{"compound": "Ca2InVO6", "space_group": "#14", "method": "r²SCAN", "bulk modulus B0 [GPa]": 169}
{"compound": "CuZnP4O12", "space_group": "#15", "method": "r²SCAN", "bulk modulus B0 [GPa]": 67}
{"compound": "LaNi4P3", "space_group": "#123", "method": "r²SCAN", "bulk modulus B0 [GPa]": 134}
{"compound": "AgZr2S4", "space_group": "#227", "method": "r²SCAN", "bulk modulus B0 [GPa]": 82}